Calculated properties

r2SCAN+rVV10 gives Os1 Se1 Te1 [P2<sub>1</sub>3] a shear modulus of 106 GPa and a Young's modulus of 260 GPa. r2SCAN+rVV10 gives Ba1 Co1 Hf4 K3 O12 [P3m1] a shear modulus of 49 GPa and a Young's modulus of 131 GPa. r2SCAN+rVV10 gives Cu1 Ge2 Li4 Zn1 [P-4m2] a shear modulus of 49 GPa and a Young's modulus of 117 GPa. r2SCAN predicts that Mg2 S3 Zn1 [Cmc2<sub>1</sub>] has a shear modulus of 24 GPa and a Young's modulus of 65 GPa. r2SCAN predicts that Ca3 Cu1 Si7 Y1 [P-6m2] has a shear modulus of 42 GPa and a Young's modulus of 106 GPa. r2SCAN gives Ga1 N1 Y3 [Pm-3m] a shear modulus of 71 GPa and a Young's modulus of 171 GPa. r2SCAN predicts that Ca2AlTaO6 [P21/c] has a shear modulus of 113 GPa and a Young's modulus of 283 GPa. r2SCAN predicts that Li1 Mo4 N16 Ta8 [P4/mmm] has a shear modulus of 186 GPa and a Young's modulus of 468 GPa.